## amorphous form of InGaZnO4, Ga atom (bonded to 5 O; 2.34 Å from the defect) at interstitial H (charge +1; as a hydroxyl; nearest metals Ga at 2.3 Å, In at 2.6 Å, Ga at 2.6 Å, Zn at 2.7 Å and Ga at 2.9 Å)
r2SCAN meta-GGA results
remark: not checked against measurements; a learned potential made the glass; without the cell's charged background, about 0.2 eV higher per unit of positive charge; with the core hole its sign may differ
Ga 1s binding energy shift without final-state effects, relative to the Ga average in the defect-free film: 0.13 eV
initial-state chemical shift of the Ga 1s XPS binding energy from the same atom's defect-free value: 0.35 eV